Calculated properties

Crystal  Space group  System  Functional  Remark  Surface energy [J/m2]
B20 ReSi  -  (211)-oriented surface  PBEsol  -  2.8
Sc6Pd7Al16  Fm-3m  (111) surface  r2SCAN+rVV10  -  1.6
Sc4AgZn3  R-3m, rhombohedral  (10-10)-oriented surface  r²SCAN  -  1.5
A15 Zr3Sn  -  (111)-oriented surface  r²SCAN  -  1.6
W3Al2C  P4_132, cubic  (210)-oriented surface  r²SCAN  -  2.4
PdTe  P42/m  (112) surface  r2SCAN+rVV10  -  0.7
Lu7Pd2Te2  Imm2, orthorhombic  (001)-oriented surface  r²SCAN  -  0.9
ScTa4C4  P-3m1, trigonal  (10-13)-oriented surface  r²SCAN  -  2.0
Hf2Mo2C3  C2/m, monoclinic  (001)-oriented surface  r²SCAN  -  2.4
Ba3Sn2S7  P2_1/c, monoclinic  (10-2)-oriented surface  r2SCAN+rVV10  -  0.6
HfSi2O6  C2/c, monoclinic  (110)-oriented surface  r²SCAN  -  1.0
Zr2SeS2  Fddd, orthorhombic  (111)-oriented surface  r²SCAN  -  0.7
Ga2Se3  P-3m1, trigonal  (10-11)-oriented surface  r2SCAN+rVV10  perhaps lowered by a distortion  0.2
YWN2  P-1, triclinic  (010)-oriented surface  r²SCAN  -  1.6
Ga4SnSb2S  I-42m, tetragonal  (102)-oriented surface  r2SCAN+rVV10  -  0.7
TaWB  Cmcm  (131) surface  r²SCAN  -  3.7
La8MnIr24Ga15  Cmm2, orthorhombic  (110)-oriented surface  r²SCAN  -  1.6
Lu2TiO5  Ama2, orthorhombic  (001)-oriented surface  r²SCAN  -  0.9
ScZr5N4  C2/m  (11-2) surface  r²SCAN  -  1.6
Ba7SrW8O32  I-4, tetragonal  (112)-oriented surface  r²SCAN  -  0.6
HfIrCu  Cmcm, orthorhombic  (112)-oriented surface  r²SCAN  -  2.1
Co3Sn7  Im-3m, cubic  (211)-oriented surface, non-spin-polarized  r²SCAN  -  0.6
Ba4Sn11OsO16  P1, triclinic  (011)-oriented surface  r²SCAN  -  0.4
HfNbSi  P4/nmm, tetragonal  (112)-oriented surface  r²SCAN  -  2.4
Na2InAlTe4  I-4, tetragonal  (121)-oriented surface  r2SCAN+rVV10  -  0.4
sigma-Ta2Ir  -  (110)-oriented surface  r²SCAN  -  3.0
Mn15Ni16Bi  Fm-3m  (100) surface  r²SCAN  -  1.9
AlTi4N3 MAX phase  -  (20-21)-oriented surface  r²SCAN  -  2.4
Gd4Ni3C5  C2/m, monoclinic  (201)-oriented surface  r²SCAN  -  1.3
cubic Laves phase LaAl2  Fd-3m  (211) surface  r2SCAN+rVV10  -  1.3
GaBi2Te  P4/mmm, tetragonal  (100)-oriented surface  r2SCAN+rVV10  -  0.3
Ti3SiN  Cmcm  (131) surface  r²SCAN  -  2.3